hexagonal NbMoS$_4$ (P-6m2), +3% isotropic strain within the (0001) plane by PBE+D3(BJ) -> density of states at the Fermi level 0.484 states/eV per atom, energy relative to the unstrained cell 24.94 meV/atom, mean in-plane stress, positive in tension 7.013 GPa